Calculated properties

With r2SCAN, we obtain for Y₃Mg₃Pd₂Ag in P6̄2m, hexagonal a ⟨V_Bader⟩(Y) of 17.7 Å³, a ⟨V_Bader⟩(Mg) of 8.8 Å³, a ⟨V_Bader⟩(Pd) of 38.7 Å³ and a ⟨V_Bader⟩(Ag) of 42.6 Å³.
Calculations on TaRuB in Pmma, orthorhombic with r2SCAN yield an ε″ (interband, 0.5 eV) of 42, an ε″ (interband, 0.75 eV) of 27, an ε″ (interband, 1 eV) of 21, an ε″ (interband, 1.25 eV) of 19, an ε″ (interband, 1.5 eV) of 24 and an ε″ (interband, 2 eV) of 27.
With r2SCAN, we obtain for CaLaZn in I4mm, tetragonal a dNN(Ca–Zn) of 3.17 Å and a dNN(La–Zn) of 3.18 Å.
Calculations on GdAgTl in P6̄m2, hexagonal with r2SCAN yield an electron occupation of the 5d subshell per gadolinium atom of 2.1, a gadolinium 5d band centre (filled states only, Fermi level at zero) of -2.07 eV, an electron occupation of the 4f subshell per gadolinium atom of 7.0, a gadolinium 4f band centre (filled states only, Fermi level at zero) of -5.82 eV, an electron occupation of the 4d subshell per silver atom of 9.8 and a silver 4d band centre (filled states only, Fermi level at zero) of -4.98 eV.
Calculations on pyrite-type SiAs2 in Pa-3 with r2SCAN yield an ε″ (interband, 3 eV) of 25 and an ε″ (interband, 5 eV) of 17.
Calculations on La8Bi3AsTe4 in R-3m with r²SCAN+rVV10 yield a bare plasma frequency ωpl of 3.20 eV, a Fermi-surface rms average of vF of 5.48 ×10⁵ m/s, a ρ0 × λ of 27.5 ×10⁻¹⁶ Ω m², a minimum unscreened plasma frequency of 3.18 eV, a largest principal value of ωp of 3.25 eV and a ρλ along the most favorable axis of 27.0 ×10⁻¹⁶ Ω m².
With r2SCAN, we obtain for Nb₅CrRu₁₀B₄ in P4/m, tetragonal an electron occupation of the 4d subshell per niobium atom of 4.0, a niobium 4d band centre (filled states only, Fermi level at zero) of -3.01 eV, an electron occupation of the 3d subshell per chromium atom of 4.9, a chromium 3d band centre (filled states only, Fermi level at zero) of -2.22 eV, an electron occupation of the 4d subshell per ruthenium atom of 7.2 and a ruthenium 4d band centre (filled states only, Fermi level at zero) of -3.20 eV.
With r2SCAN, we obtain for ScMgGa in P6₃/mmc, hexagonal an average Bader charge of Sc of 1.33 e, an average Bader charge of Mg of 1.45 e and an average Bader charge of Ga of -2.78 e.